First-principles data

According to r2SCAN meta-GGA, Ru (Fm-3m) (in shear on (001) along [110], other stresses relaxed) has a stiffness of the softest long-wavelength acoustic mode at a shear strain of 3.5% of 118.0 GPa.
According to r2SCAN meta-GGA, cubic Al3Sc (Pm-3m, #221) (L1_2, 4 GPa constant pressure, tensile load along [100], other stress components relaxed, stress and strain referenced to the state under pressure) has a minimum eigenvalue of the acoustic tensor at 10% tensile strain of 26.2 GPa and a minimum eigenvalue of the acoustic tensor at 12.5% tensile strain of 2.0 GPa.
According to r2SCAN meta-GGA, orthorhombic PdSi (Pnma, #62) (MnP structure with b < a < c, under uniaxial tensile stress in the [100] direction) (remark: past the first instability in r2SCAN) has a minimum eigenvalue of the acoustic tensor at 15% tensile strain of 17.7 GPa and a minimum eigenvalue of the acoustic tensor at 17.5% tensile strain of 7.2 GPa.
At the r2SCAN meta-GGA level, tetragonal Al3Ta (I4/mmm, #139) (D0₂₂ structure, (001)[010] shear at a constant hydrostatic pressure of 4 GPa, other stresses relaxed, stress and strain measured from the pressurized state) shows a stiffness of the softest long-wavelength acoustic mode at a shear strain of 14% of 49.8 GPa and a stiffness of the softest long-wavelength acoustic mode at a shear strain of 21% of 21.2 GPa.
At the r2SCAN meta-GGA level, cubic CdS (F-43m, #216) (tensile loading in the [110] direction, uniaxial stress state) shows a minimum eigenvalue of the acoustic tensor at 15% tensile strain of 2.9 GPa.
At the r2SCAN meta-GGA level, tetragonal F2Mg (P4_2/mnm, #136) (rutile structure, shear on the (010) plane in the [001] direction, remaining stresses relaxed to zero) shows a stiffness of the softest long-wavelength acoustic mode at a shear strain of 31.5% of 14.9 GPa.
According to r2SCAN meta-GGA, tetragonal Al3Nb (I4/mmm, #139) (D022 structure, uniaxial tension along [100] at a constant hydrostatic pressure of 4 GPa, all other stress components relaxed, stress and strain measured from the hydrostatic state) has a minimum eigenvalue of the acoustic tensor at 10% tensile strain of 63.7 GPa and a minimum eigenvalue of the acoustic tensor at 12.5% tensile strain of 45.0 GPa.
At the r2SCAN meta-GGA level, rhombohedral LiNbO3 (R3c, #161) (LiNbO3-type, equibiaxial tensile strain in the (11-20) plane, relaxed along the plane normal) shows a stiffness of the softest long-wavelength acoustic mode at 4% biaxial strain of 23.0 GPa and a stiffness of the softest long-wavelength acoustic mode at 6% biaxial strain of 1.6 GPa.